Simulation summary

We ran ωB97M-V with measured sublimation enthalpies and rev-vdW-DF2's formation energy of the solid on the reaction 3 Rh(Me-amd)(CO)2(g) + 2 Si2H6(g) → Rh3Si4(s) + 3/2 CH3CHNCH3(g) + 3/2 CH3NCCH2(g) + 3 HCN(g) + 6 CO(g) + 9 H2(g) (Me-amd: N,N'-dimethylacetamidinate) (remark: this method missed its lab check) and found that its reaction enthalpy at 298 K is 0.77 eV. We ran CCSD(T) with measured sublimation enthalpies and rev-vdW-DF2's formation energy of the solid on the reaction Ti(CH3)2Cp2(g) + 2/3 Si3H8(g) → TiSi2(s) + 12/5 CpH(g) + 52/15 H2(g) and found that its reaction enthalpy at 298 K is 0.51 eV. When the reaction Mo((CH3)3CN)2Cl2(g) + 8 O2(g) → Mo(s) + 8 CO(g) + N2(g) + 2 HCl(g) + 8 H2O(g) is calculated with CCSD(T) with measured sublimation enthalpies, the reaction enthalpy at 298 K is -28.06 eV. We ran ωB97M(2) with measured sublimation enthalpies and rev-vdW-DF2's formation energy of the solid on the reaction Nb(CH3O)5(g) + 4 SiH3Cl(g) → NbSi2(s) + 2 SiCl2(g) + 5 CO(g) + 27/2 H2(g) (remark: the same calculation in ωB97M-V missed its lab check) and found that its reaction enthalpy at 298 K is 8.69 eV. When the reaction Ta((CH3)3CN)(N(CH3)2)3(g) + 2 SiH4(g) → TaSi2(s) + CH3C(CH2)CH3(g) + 2 CH3NCH2(g) + 2 HCN(g) + 15/2 H2(g) is calculated with ωB97M(2) with measured sublimation enthalpies and rev-vdW-DF2's formation energy of the solid (remark: the same calculation in ωB97M-V missed its lab check), the reaction enthalpy at 298 K is 5.55 eV. When the reaction Ru(cymene)(chd)(g) + 32 N2O(g) → Ru(s) + 16 CO2(g) + 11 H2(g) + 32 N2(g) (chd: 1,3-cyclohexadiene, cymene: p-cymene) is calculated with ωB97M-V with measured sublimation enthalpies (remark: this method missed its lab check), the reaction enthalpy at 298 K is -94.93 eV. When the reaction Rh(EtCp)(cod)(g) + 15 (CH3)2NNH2(g) → Rh(s) + 15 CH3NCH2(g) + 15 HCN(g) + 51/2 H2(g) (cod: 1,5-cyclooctadiene) is calculated with CCSD(T) with measured sublimation enthalpies, the reaction enthalpy at 298 K is 18.56 eV. When the deposition of NiSi2(s) from Ni(CH2CHCH2)2(g) and 6 SiH2Cl2(g), releasing 4 SiHCl3(g), 2 CH3CHCH2(g) and 3 H2(g) is calculated with CCSD(T) with measured sublimation enthalpies and rev-vdW-DF2's formation energy of the solid, the reaction enthalpy at 298 K is -3.17 eV. We ran ωB97M(2) with measured sublimation enthalpies and rev-vdW-DF2's formation energy of the solid on the reaction Pt(MeCp)(CH3)3(g) + SiH4(g) → PtSi(s) + cyclo[C(CH2)CHCHCHCH](g) + 3/2 C2H4(g) + 4 H2(g) (remark: the same calculation in ωB97M-V missed its lab check) and found that its reaction enthalpy at 298 K is -0.06 eV. When the reaction 2 Ru(dmbd)(CO)3(g) + 3 SiH3CH3(g) → Ru2Si3(s) + 15/2 C2H2(g) + 6 CO(g) + 23/2 H2(g) (dmbd: 2,3-dimethylbutadiene) is calculated with CCSD(T) with measured sublimation enthalpies and rev-vdW-DF2's formation energy of the solid, the reaction enthalpy at 298 K is 18.58 eV. When the reaction TiCl4(g) + 52/9 [Al(CH3)2Cl]2(g) + 13/2 H2(g) → Al3Ti(s) + 13/9 Al(CH3)3(g) + 52/9 Al(CH3)Cl2(g) + 4/3 AlCl3(g) + 13 CH4(g) is calculated with ωB97M(2) with measured sublimation enthalpies and rev-vdW-DF2's formation energy of the solid (remark: the same calculation in ωB97M-V missed its lab check), the reaction enthalpy at 298 K is -0.52 eV. When the reaction 3 MoBr4(g) + 1/2 Si2Cl6(g) + 15/2 H2(g) → Mo3Si(s) + 12 HBr(g) + 3 HCl(g) is calculated with ωB97M-V with measured sublimation enthalpies and rev-vdW-DF2's formation energy of the solid (remark: this method missed its lab check), the reaction enthalpy at 298 K is -0.05 eV. When the reaction Ni(Me-amd)2(g) + 2 Al(CH3)3(g) → Ni(s) + 2 Al(Me-amd)(CH3)2(g) + 1/3 C2H2(g) + 4/3 CH4(g) (Me-amd: N,N'-dimethylacetamidinate) is calculated with ωB97M-V with measured sublimation enthalpies (remark: this method missed its lab check), the reaction enthalpy at 298 K is -4.12 eV. We ran ωB97M-V with measured sublimation enthalpies and rev-vdW-DF2's formation energy of the solid on the reaction 4 Ir(acac)3(g) + 5 SiHCl3(g) + 23 H2(g) → Ir4Si5(s) + 12 CH3CHCH2(g) + 12 CH2CO(g) + 15 HCl(g) + 12 H2O(g) (acac: acetylacetonate) (remark: this method missed its lab check) and found that its reaction enthalpy at 298 K is 15.48 eV. When the reaction Cu(acac)2(g) + 2 [Al(N(CH3)2)3]2(g) + 4 H2(g) → CuAl2(s) + 2 Al(N(CH3)2)2(acac)(g) + 8 HN(CH3)2(g) (acac: acetylacetonate) is calculated with ωB97M-V with measured sublimation enthalpies and rev-vdW-DF2's formation energy of the solid (remark: this method missed its lab check), the reaction enthalpy at 298 K is 1.55 eV. We ran CCSD(T) with measured sublimation enthalpies and rev-vdW-DF2's formation energy of the solid on the reaction 3 Al(N(CH3)2)3(g) + Ni(CH2CHCH2)Cp(g) → NiAl3(s) + 17/5 CpH(g) + 9 HCN(g) + 173/10 H2(g) and found that its reaction enthalpy at 298 K is 18.12 eV.